First-principles data

- bixbyite In2O3 (Ia-3), vacancy of O, charge +2, atom: In with 5 O at 2.09 to 2.15 Å, 2.4 Å from the defect: r2SCAN ΔSCF (remark: such values missed their lab check, which had only other elements) In 3d binding energy shift with respect to the corresponding site in the pristine bulk 1.10 eV, In 3d binding energy minus its site-averaged value in the defect-free lattice 1.06 eV, initial-state term of ΔE_B(In 3d) (defective minus perfect crystal, same site) 1.17 eV, core-hole screening component of the indium 3d XPS chemical shift vs. the same crystallographic site in the defect-free crystal -0.07 eV
- amorphous oxide with a metal composition of In:Ga:Zn = 1:2:1, O atom (bonded to 2 Ga and 1 Zn at 1.82 to 2.01 Å), non-defective cell, melt-quench realization 1: LAK on r2SCAN geometries (remark: such values missed their lab check; a learned potential made the glass) ¹⁷O quadrupole coupling constant (C_Q) 4.62 MHz